First-principles data

formula	space group	case	functional	remark	result
Cu	Fm-3m	solute Ge on the (111) surface, unreconstructed, with the B step (close-packed, with a triangular microfacet), on the vicinal (332) surface with terraces 11.7 Å wide, one Ge per 7.6 Å of step	r²SCAN+rVV10 on rescaled PBEsol geometries	this method missed its lab check; sensitive to the k-mesh	E_terrace − E_step (total energies at the most stable site of each kind, positive if the step is preferred) 0.19 eV; change in step formation energy per unit length when Ge moves from a terrace site to a step site -25 meV/Å; log10 of the step-to-terrace site occupancy ratio (most stable site of each, dilute Boltzmann estimate at 25 °C) 3.2; log10 of the step-to-terrace site occupancy ratio (most stable site of each, dilute Boltzmann estimate at 200 °C) 2.0; log10 of the step-to-terrace site occupancy ratio (most stable site of each, dilute Boltzmann estimate at 400 °C) 1.4
Ru	No. 194	foreign Mn atom on the (0001) crystal face, type-B close-packed step (triangular microfacet) of the unreconstructed (01-19) vicinal face, alternating A and B steps at a mean spacing of 10.5 Å, Mn coverage of one per 8.1 Å of step	r²SCAN+rVV10 on rescaled PBEsol geometries	this method missed its lab check; a single point with large forces left, so relaxing it would change the energy; relaxed with another moment than this method's; this functional magnetizes the slab	E_terrace − E_step (total energies at the most stable site of each kind, positive if the step is preferred) 0.19 eV; change in step formation energy per unit length when Mn moves from a terrace site to a step site -24 meV/Å; log10 of the step-to-terrace site occupancy ratio (most stable site of each, dilute Boltzmann estimate at 25 °C) 3.2; log10 of the step-to-terrace site occupancy ratio (most stable site of each, dilute Boltzmann estimate at 200 °C) 2.0; log10 of the step-to-terrace site occupancy ratio (most stable site of each, dilute Boltzmann estimate at 400 °C) 1.4